In-Zn-O in the amorphous phase (In:Zn at. ratio 1:5), nearest metal to an H on metal at an O vacancy holding one H (charge -1; with two electrons trapped on metals); LAK ΔSCF on r2SCAN geometries (remark: not checked against measurements; a learned potential made the glass; most sites may ionize in a larger cell; some sites include a lasting rearrangement of the glass; most sites are probably less stable than at charge +1); 1σ of the Zn 2p CLS (N = 16 sites with Zn as that atom): 0.28 eV